r²SCAN predicts that a (0 0 1) slab of GeSiO$_4$ (space group P$\bar{4}$2$_1$m) (11.2 Å film) has an electron affinity of 5.06 eV.